Calculated properties

compound & symmetry & case & method & remark & result \\
\hline
rhombohedral RuFe3Si4 & R3, no. 146 & (0001) in-plane biaxial strain of +1% & PBEsol & - & elastic strain energy 3.167 meV/atom; avg. in-plane stress (+ = tension) 4.533 GPa \\
trigonal ScLuO3 & P3m1, no. 156 & (0001) in-plane biaxial strain of +2.4% & PBEsol & - & elastic strain energy 12.26 meV/atom; avg. in-plane stress (+ = tension) 7.085 GPa \\
BN & - & isolated sheet, under an in-plane biaxial strain of +0.8% & r2SCAN & - & elastic strain energy 3.710 meV/atom; average in-plane stress (tensile positive) 2.843 N/m \\
orthorhombic Ga5As4Sb & Imm2, no. 44 & (010) in-plane biaxial strain of +0.5% & GFN1-xTB (tight binding) & - & elastic strain energy 0.420 meV/atom; avg. in-plane stress (+ = tension) 0.538 GPa \\
monoclinic WMo3N2 & Cm, no. 8 & (001) in-plane biaxial strain of -4.5% & PET-OMAD-S (machine-learned potential) & - & elastic strain energy 74.27 meV/atom; avg. in-plane stress (+ = tension) -24.41 GPa \\
monoclinic SnSi5Ge6 & C2, no. 5 & (010) in-plane biaxial strain of +1% & PET-MAD-S 1.6 (machine-learned potential) & - & elastic strain energy 1.760 meV/atom; avg. in-plane stress (+ = tension) 1.196 GPa \\
Fe3Co2Ni & P2/m & +2% biaxial strain in the (100) plane, other dimensions held & PBE & doubtful & elastic strain energy 11.12 meV/atom \\
monoclinic Ga3AlO6 & Cm, no. 8 & (001) in-plane biaxial strain of -3% & PET-OMat-S (machine-learned potential) & - & elastic strain energy 18.95 meV/atom; avg. in-plane stress (+ = tension) -9.381 GPa \\
cubic Sc3TiN4 & Pm-3m, no. 221 & +1% uniaxial strain parallel to [111] & SevenNet-0 (machine-learned potential) & - & elastic strain energy 0.831 meV/atom; uniaxial stress (tension positive) 2.452 GPa \\
cubic BaSrZr2O6 & Fm-3m, no. 225 & under +2.25% shear between [110] and [001] & PBEsol & - & elastic strain energy 1.877 meV/atom; shear stress component 1.860 GPa \\
orthorhombic BaTiO3 & - & (001) in-plane biaxial strain of +2.4% & PBE & - & elastic strain energy 13.12 meV/atom; avg. in-plane stress (+ = tension) 6.470 GPa \\
tetragonal LaLuAl2O6 & I-42m, no. 121 & (001) in-plane biaxial strain of +1.5%, no out-of-plane cell relaxation & PET-OMat-S (machine-learned potential) & - & elastic strain energy 5.787 meV/atom; avg. in-plane stress (+ = tension) 5.595 GPa \\
trigonal Zr2NbO6 & P-3m1, no. 164 & (0001) in-plane biaxial strain of +1% & PET-OMAD-S (machine-learned potential) & - & elastic strain energy 1.752 meV/atom; avg. in-plane stress (+ = tension) 2.668 GPa \\
monoclinic In3AlSb2As2 & C2, no. 5 & (100) in-plane biaxial strain of -1.6% & PBEsol & - & elastic strain energy 3.918 meV/atom; avg. in-plane stress (+ = tension) -1.219 GPa \\
orthorhombic Cu12Sn3Sb & Pmm2, no. 25 & (001) in-plane biaxial strain of +0.75% & PET-OMat-S (machine-learned potential) & - & elastic strain energy 0.540 meV/atom; avg. in-plane stress (+ = tension) 0.774 GPa \\
tetragonal Na2La2Si3O10 & I4/mmm, no. 139 & (001) in-plane biaxial strain of -1.6% & PET-OMAD-S (machine-learned potential) & - & elastic strain energy 2.195 meV/atom; avg. in-plane stress (+ = tension) -2.308 GPa \\